Computed values

Crystal & System & Method & Remark & Result \\
\hline
NEt3 adsorbed on Ru(0001), with a quarter layer of O in hcp hollows (2×2) & coverage 0.99 per nm², intact & r2SCAN+rVV10 & - & net atoms-in-molecules (Bader) charge on the adsorbate 0.23 e; ΔΦ_ads -1.08 eV \\
CH3CH(CH2)NCHCNC(CH2)CH2 adsorption on Ni-terminated δ-Ni2Si(100), axes ordered b < a < c & - & rev-vdW-DF2 & - & net QTAIM charge on the adsorbate -1.33 e; work-function difference between the surface with and without the adsorbate, one adsorbate per 1.57 nm² -0.59 eV; highest harmonic vibrational frequency of the adsorbate 3108 cm^-1 \\
atomic Si adsorbed on Si-terminated CoSi2(111) precovered with 16.1 Si per nm² & 1.49 nm² cell & rev-vdW-DF2 & - & net QTAIM charge on the adsorbate 0.25 e; work-function difference between the surface with and without the adsorbate -0.24 eV; highest harmonic vibrational frequency of the adsorbate 243 cm^-1 \\
HexSH adsorbed on hydroxylated monoclinic HfO2(-111), with 2.3 terminal OH and 2.3 bridging OH per nm² & coverage 0.76 per nm², intact & r2SCAN+rVV10 & - & net atoms-in-molecules (Bader) charge on the adsorbate 0.05 e; vacuum energy level shift on adsorption -0.46 eV \\
Cl adatom on the bare α-Al2O3(1-102) surface & coverage 0.82 per nm² & r2SCAN+rVV10 & - & net atoms-in-molecules (Bader) charge on the adsorbate -0.48 e; vacuum energy level shift on adsorption 0.28 eV; adsorbate spin magnetic moment from Hirshfeld partitioning (absolute value) 0.43 Bohr magnetons \\
SiMeCl3 adsorbed on α-cristobalite SiO2(101) with 2.4 OSiMe3 and 2.4 OH per nm² & coverage 0.61 per nm², intact & r2SCAN+rVV10 & one of several forms of this termination & net atoms-in-molecules (Bader) charge on the adsorbate 0.00 e; vacuum energy level shift on adsorption 0.26 eV \\
CH on Ir(111) & - & rev-vdW-DF2 & - & net QTAIM charge on the adsorbate -0.31 e; work-function difference between the surface with and without the adsorbate, one adsorbate per 1.03 nm² -0.23 eV; highest harmonic vibrational frequency of the adsorbate 3002 cm^-1 \\
trisilylamine adsorbed on Si(100)-(2×1), with one H on each dimer atom & coverage 0.85 per nm², intact & r2SCAN+rVV10 & - & net atoms-in-molecules (Bader) charge on the adsorbate -0.01 e; vacuum energy level shift on adsorption -0.01 eV \\
cyclo[CH2CH2CHCHCH]* on Si-terminated C54-TiSi2(111) & - & rev-vdW-DF2 & - & net QTAIM charge on the adsorbate -0.61 e; work-function difference between the surface with and without the adsorbate, one adsorbate per 1.36 nm² -0.42 eV; highest harmonic vibrational frequency of the adsorbate 3103 cm^-1 \\
NH2 on O-precovered Rh(111) (9.9 O/nm²) & 1.01 nm² cell & rev-vdW-DF2 & the layer rearranges into a higher form than its reference, and a lower one may exist; the search may have missed a lower arrangement of the layer & net QTAIM charge on the adsorbate -0.11 e; work-function difference between the surface with and without the adsorbate -0.66 eV; highest harmonic vibrational frequency of the adsorbate 3420 cm^-1 \\
adsorbed SiCl2CH3 on the silicon-terminated (210) surface of TiSi (indexed with b < c < a) & - & rev-vdW-DF2 & - & net QTAIM charge on the adsorbate -0.68 e; work-function difference between the surface with and without the adsorbate, one adsorbate per 0.97 nm² -0.03 eV; highest harmonic vibrational frequency of the adsorbate 3034 cm^-1 \\
acac adsorbed on Si-terminated IrSi(011) (axes b < a < c) & acac: acetylacetonate & rev-vdW-DF2 & - & net QTAIM charge on the adsorbate -1.60 e; work-function difference between the surface with and without the adsorbate, one adsorbate per 1.57 nm² -0.22 eV; highest harmonic vibrational frequency of the adsorbate 3043 cm^-1 \\
Ir(C2H4)Cp adsorbed on Al/Ir-terminated IrAl(110) & - & rev-vdW-DF2 & - & net QTAIM charge on the adsorbate -1.13 e; work-function difference between the surface with and without the adsorbate, one adsorbate per 1.02 nm² -0.99 eV; highest harmonic vibrational frequency of the adsorbate 3098 cm^-1 \\
trimethylaluminium on clean InP(110) & coverage 0.68 per nm², intact & r2SCAN+rVV10 & - & net atoms-in-molecules (Bader) charge on the adsorbate 0.09 e; vacuum energy level shift on adsorption 0.01 eV \\
MeOH adsorbed on fluorinated anatase TiO2(101), with 5.2 terminal F and 5.2 bridging F per nm² & coverage 0.86 per nm², intact & r2SCAN+rVV10 & - & net atoms-in-molecules (Bader) charge on the adsorbate 0.13 e; vacuum energy level shift on adsorption -0.86 eV \\
CO adsorbed on fluorinated rutile SnO2(110) with 4.7 terminal and 4.7 bridging F per nm² & coverage 0.78 per nm², intact & r2SCAN+rVV10 & - & net atoms-in-molecules (Bader) charge on the adsorbate 0.03 e; vacuum energy level shift on adsorption -0.10 eV \\
cyclo[CCHCHCHCH] adsorbed on Mo/Si-terminated tetragonal MoSi2(110) & - & rev-vdW-DF2 & - & net QTAIM charge on the adsorbate -1.05 e; work-function difference between the surface with and without the adsorbate, one adsorbate per 1.25 nm² -0.42 eV; highest harmonic vibrational frequency of the adsorbate 3136 cm^-1 \\
WF6 adsorbed on bare Al(111) & coverage 0.91 per nm², intact & r2SCAN+rVV10 & partly dissociated, with a bond stretched by over 18%; at best metastable, as a reacted form is lower in r2SCAN+rVV10; some Bader basins are ill defined & net atoms-in-molecules (Bader) charge on the adsorbate -2.31 e \\
SiO on Si-precovered Mo(110) (16.9 Si/nm²) & 1.12 nm² cell & rev-vdW-DF2 & - & net QTAIM charge on the adsorbate -0.66 e; work-function difference between the surface with and without the adsorbate 0.15 eV; highest harmonic vibrational frequency of the adsorbate 667 cm^-1 \\
adsorbed SiHCH3 on Ni/Si-terminated NiSi(111) & - & rev-vdW-DF2 & - & net QTAIM charge on the adsorbate 0.14 e; work-function difference between the surface with and without the adsorbate, one adsorbate per 1.16 nm² -0.29 eV; highest harmonic vibrational frequency of the adsorbate 3015 cm^-1 \\
TiCp(NH)Cl3 adsorbed on N/Ti-terminated TiN(100) & - & rev-vdW-DF2 & - & net QTAIM charge on the adsorbate -1.33 e; work-function difference between the surface with and without the adsorbate, one adsorbate per 1.34 nm² 0.43 eV; highest harmonic vibrational frequency of the adsorbate 3403 cm^-1 \\
Mo(CO)6 on clean Co(0001) & coverage 1.19 per nm², intact & r2SCAN+rVV10 & at best metastable, as a reacted form is lower in r2SCAN+rVV10 & net atoms-in-molecules (Bader) charge on the adsorbate -1.53 e; ΔΦ_ads 0.12 eV; adsorbate spin magnetic moment from Hirshfeld partitioning (absolute value) 0.47 Bohr magnetons \\
pyridine adsorbed on bare θ-TaN(0001), ending in Ta & coverage 1.12 per nm², intact & r2SCAN+rVV10 & the surface is metastable, as it has a lower form & net atoms-in-molecules (Bader) charge on the adsorbate -2.79 e; ΔΦ_ads -1.52 eV \\
CHCO on Cu(111) & - & rev-vdW-DF2 & - & net QTAIM charge on the adsorbate -0.37 e; work-function difference between the surface with and without the adsorbate, one adsorbate per 0.9 nm² -0.07 eV; highest harmonic vibrational frequency of the adsorbate 2996 cm^-1 \\
CH2NH2 on Si-terminated Mo3Si(110) & - & rev-vdW-DF2 & - & net QTAIM charge on the adsorbate -0.54 e; work-function difference between the surface with and without the adsorbate, one adsorbate per 1.35 nm² -0.55 eV; highest harmonic vibrational frequency of the adsorbate 3419 cm^-1 \\
BF3 adsorption complex on Si0.5Ge0.5(100)-(2x1) at an chlorine coverage of one atom per dimer atom & coverage 0.82 per nm², intact & r2SCAN+rVV10 & one random arrangement of the alloy & net atoms-in-molecules (Bader) charge on the adsorbate -0.03 e; vacuum energy level shift on adsorption 0.07 eV \\